Calculated properties

MnP-type PdSi (space group Pnma) by r²SCAN+rVV10+SOC => electronic DOS in a window of about ±0.4 eV centered on the Fermi energy 0.263 states/eV per atom
ordered YZn2Ga0.5Al1.5 (space group P-4m2) by PBEsol => electronic DOS in a window of about ±0.4 eV centered on the Fermi energy 0.273 states/eV per atom
InSn3Te4 (space group P4/mmm) by PBEsol => electronic DOS in a window of about ±0.4 eV centered on the Fermi energy 0.274 states/eV per atom
Nb3Mo3Al2C4 (space group P3m1), neutral aluminum vacancy (next to 6 Al and 6 Mo), simulation box of 48 atoms by HISS => electronic DOS in a window of about ±0.4 eV centered on the Fermi energy 0.330 states/eV per atom
AgCl4 (space group C2/m) by r²SCAN+rVV10 => electronic DOS in a window of about ±0.4 eV centered on the Fermi energy 0.424 states/eV per atom
CuTi2Si2 (space group C2/m) by PBEsol => electronic DOS in a window of about ±0.4 eV centered on the Fermi energy 0.567 states/eV per atom
CrAu6In (space group P4/mmm) by HSE06 (remark: not the ground state) => electronic DOS in a window of about ±0.4 eV centered on the Fermi energy 0.296 states/eV per atom, spin polarisation in the vicinity of the Fermi level 5.53 %, largest on-site spin moment 4.147 Bohr magnetons
Pt5NiCu6 (space group Immm), neutral platinum vacancy (site 3 of 3), simulation box of 36 atoms by PBEsol => electronic DOS in a window of about ±0.4 eV centered on the Fermi energy 1.181 states/eV per atom
CaRuBN (space group P4/nmm), phosphorus incorporated on the nitrogen sublattice, 1 out of 8 by r2SCAN => electronic DOS in a window of about ±0.4 eV centered on the Fermi energy 0.349 states/eV per atom
YSi (yttrium monosilicide) (space group P21/m) by r²SCAN+SOC => electronic DOS in a window of about ±0.4 eV centered on the Fermi energy 0.492 states/eV per atom
Pd3Au13 (space group Amm2), neutral gold vacancy (site 3 of 7), simulation box of 32 atoms by r2SCAN => electronic DOS in a window of about ±0.4 eV centered on the Fermi energy 0.305 states/eV per atom
Fe3Co3Pt2Ni2 (space group P4mm), neutral Co-on-Pt antisite (next to 8 Ni and 4 Pt), 40-atom cell by PBEsol => electronic DOS in a window of about ±0.4 eV centered on the Fermi energy 1.005 states/eV per atom, spin polarisation in the vicinity of the Fermi level -52.40 %, net spin magnetization integrated over the cell 63.52 Bohr magnetons, largest on-site spin moment 2.870 Bohr magnetons